Q: What does DFT (r2SCAN) give for an O atom (bonded to 1 In, 2 Ga and 1 Zn; 3.43 Å from the defect) at interstitial H (charge +1; as a hydroxyl; nearest metals Ga at 2.4 Å, Ga at 2.5 Å, Ga at 2.5 Å, Ga at 2.7 Å and In at 3.2 Å) in amorphous indium gallium zinc oxide with an atomic ratio of In:Ga:Zn = 1:3:2 (remark: such values missed their lab check; a learned potential made the glass; the sign means little, as η is near 1)?
A: The C_Q(¹⁷O) is -3.33 MHz and the EFG asymmetry parameter η is 0.90.

Task: estimate the HSE06 on r2SCAN geometries result for an O atom (bonded to 2 In, 1 Ga and 1 Zn; 3.13 Å from the defect) at an O vacancy (charge +2; the missing O was bonded to 1 In and 2 Ga; nearest metals In at 1.8 Å, Ga at 2.1 Å, Ga at 2.9 Å, Zn at 3.2 Å and Ga at 3.3 Å) in amorphous In-Ga-Zn oxide (In:Ga:Zn = 1:2:1) (remark: such values missed their lab check; a learned potential made the glass).
Answer: C_Q(¹⁷O) 2.25 MHz

Task: estimate the DFT (r2SCAN) result for an O atom (bonded to 2 In and 1 Ga; 3.02 Å from the defect) at an O vacancy holding two H (charge +2; as one H on metal and a hydroxyl; the missing O was bonded to 2 In and 2 Zn; nearest metals Zn at 1.9 Å, Zn at 2.0 Å, In at 2.3 Å, In at 2.7 Å and Ga at 3.5 Å) in low-density amorphous InGaZnO4 (5.24 g/cm³) (remark: such values missed their lab check; a learned potential made the glass).
Answer: C_Q(¹⁷O) 4.88 MHz and EFG asymmetry parameter η 0.23

Q: What does r2SCAN with semicore states give for an O atom (bonded to 3 In and 1 Zn at 2.00 to 2.26 Å) in amorphous indium gallium zinc oxide with an atomic ratio of In:Ga:Zn = 4:2:3 (pristine, quenched model 3) (remark: such values missed their lab check; a learned potential made the glass)?
A: The C_Q(¹⁷O) is -3.02 MHz.

Task: estimate the HSE06 on r2SCAN geometries result for an O atom (bonded to 2 In and 2 Zn; 1.88 Å from the defect) at an O vacancy (charge +2; the missing O was bonded to 3 In and 1 Zn; nearest metals Zn at 1.9 Å, In at 2.1 Å, In at 2.4 Å, In at 2.9 Å and In at 3.3 Å) in In-Zn-O in the amorphous phase (In:Zn at. ratio 2:1) (remark: such values missed their lab check; a learned potential made the glass; includes a lasting rearrangement of the glass).
Answer: C_Q(¹⁷O) 3.70 MHz

Q: What does DFT (r2SCAN) give for an O atom (bonded to 4 In at 2.13 to 2.19 Å) in In-Ga-O in the amorphous phase (In:Ga at. ratio 3:1) (pristine, quenched model 3) (remark: such values missed their lab check; a learned potential made the glass)?
A: The C_Q(¹⁷O) is -1.44 MHz and the EFG asymmetry parameter η is 0.83.

Task: estimate the DFT (r2SCAN) result for an O atom (bonded to 2 Ga and 1 Zn; 2.28 Å from the defect) at an O vacancy (charge +2; the missing O was bonded to 2 Ga and 2 Zn; nearest metals Ga at 2.1 Å, Zn at 2.4 Å, Zn at 2.8 Å, Ga at 3.0 Å and Zn at 3.4 Å) in amorphous Ga-Zn oxide (Ga:Zn = 1:2) (remark: such values missed their lab check; a learned potential made the glass; includes a lasting rearrangement of the glass).
Answer: C_Q(¹⁷O) 5.61 MHz and EFG asymmetry parameter η 0.64

Q: What does DFT (r2SCAN) give for an O atom (bonded to 1 In and 2 Ga at 1.83 to 2.12 Å) in In-Ga-O in the amorphous phase (In:Ga at. ratio 1:1) (pristine, quenched model 4) (remark: such values missed their lab check; a learned potential made the glass)?
A: The C_Q(¹⁷O) is 6.09 MHz and the EFG asymmetry parameter η is 0.40.

Task: estimate the HSE06 on r2SCAN geometries result for an O atom (bonded to 1 In, 1 Ga and 2 Zn; 3.95 Å from the defect) at an O vacancy holding two H (charge +2; as one H on metal and a hydroxyl; the missing O was bonded to 2 In and 1 Zn; nearest metals In at 2.0 Å, In at 2.1 Å, Zn at 2.3 Å, In at 3.2 Å and Zn at 3.3 Å) in amorphous indium gallium zinc oxide with an atomic ratio of In:Ga:Zn = 5:1:3 (remark: such values missed their lab check; a learned potential made the glass).
Answer: C_Q(¹⁷O) -2.79 MHz

Q: What does LAK on r2SCAN geometries give for an O atom (bonded to 2 In and 1 Ga; 3.51 Å from the defect) at an O vacancy holding two H (charge +2; as one H on metal and a hydroxyl; the missing O was bonded to 2 In, 1 Ga and 1 Zn; nearest metals In at 1.6 Å, Ga at 2.4 Å, In at 2.5 Å, Zn at 2.8 Å and In at 3.7 Å) in amorphous In-Ga-Zn oxide (In:Ga:Zn = 4:1:1) (remark: such values missed their lab check; a learned potential made the glass)?
A: The C_Q(¹⁷O) is 4.60 MHz.

Q: What does LAK on r2SCAN geometries give for an O atom (bonded to 1 Ga and 3 Zn; 2.44 Å from the defect) at an O vacancy holding one H (charge -1; as H on metal; the missing O was bonded to 2 Ga and 1 Zn; nearest metals Ga at 1.7 Å, Zn at 1.8 Å, Ga at 2.5 Å, Zn at 3.1 Å and Zn at 3.3 Å) in Ga-Zn-O in the amorphous phase (Ga:Zn at. ratio 1:5) (remark: such values missed their lab check; a learned potential made the glass; metals trap two of the electrons, and in HSE06 such forms are almost never as stable as charge +1; the sign means little, as η is near 1)?
A: The C_Q(¹⁷O) is 3.10 MHz.

Task: estimate the DFT (r2SCAN) result for an O atom (bonded to 1 In, 1 Ga and 2 Zn; 3.80 Å from the defect) at interstitial H (charge -1; as a hydroxyl; nearest metals Zn at 2.5 Å, In at 2.7 Å, In at 2.8 Å, Ga at 2.9 Å and Zn at 2.9 Å) in amorphous In-Ga-Zn oxide (In:Ga:Zn = 2:2:1) (remark: such values missed their lab check; a learned potential made the glass; it may ionize in a larger cell; metals trap two of the electrons, and in HSE06 such forms are almost never as stable as charge +1; includes a lasting rearrangement of the glass).
Answer: C_Q(¹⁷O) -2.10 MHz and EFG asymmetry parameter η 0.52

Task: estimate the HSE06 on r2SCAN geometries result for an O atom (bonded to 1 In and 3 Zn; 3.48 Å from the defect) at interstitial H (charge -1; as a hydroxyl; nearest metals Zn at 2.5 Å, Zn at 2.5 Å, In at 2.5 Å, Zn at 2.6 Å and Zn at 2.8 Å) in In-Zn-O in the amorphous phase (In:Zn at. ratio 1:2) (remark: such values missed their lab check; a learned potential made the glass; metals trap two of the electrons, and in HSE06 such forms are almost never as stable as charge +1).
Answer: C_Q(¹⁷O) 2.26 MHz